First-principles data

crystal & system & method & remark & shortest Sn-Se distance (Sn with 5 neighbors) [Å] & longest Sn-Se distance (Sn with 5 neighbors) [Å] \\
\hline
ML SnSe (structure type: SnS) & strained by -2% along zigzag and clamped along armchair, atoms relaxed from a polar structure & r2SCAN+rVV10 & not checked against measurements & 2.70 & 3.31 \\